Calculated properties

| Crystal | System | Functional | Remark | Result |
|---|---|---|---|---|
| RuO(PhEt) adsorbed on Ru(10-15) | PhEt: ethylbenzene | optB88-vdW//rev-vdW-DF2 | the same calculation in rev-vdW-DF2 missed its lab check | ΔE$_{form}$ (ref. Ru(s), CH$_{4}$(g), H$_{2}$O(g), H$_{2}$(g)) 4.76 eV |
| Cu(111) with adsorbed CH$_{3}$CNCH$_{3}$ | - | r2SCAN+rVV10//rev-vdW-DF2 | the same calculation in rev-vdW-DF2 missed its lab check | formation energy taking CH$_{4}$(g), NH$_{3}$(g) and H$_{2}$(g) as reference states 3.46 eV |
| Ir(111) with adsorbed SiF$_{2}$CH$_{3}$ | - | rev-vdW-DF2 | this method missed its lab check | formation energy referenced to gas-phase CH$_{4}$, SiH$_{4}$, HF and H$_{2}$ -3.72 eV |
| Mo(321) with adsorbed CH$_{2}$CHC(C)O | - | r2SCAN+rVV10//rev-vdW-DF2 | the same calculation in rev-vdW-DF2 missed its lab check | formation energy taking CH$_{4}$(g), H$_{2}$O(g) and H$_{2}$(g) as reference states 2.52 eV |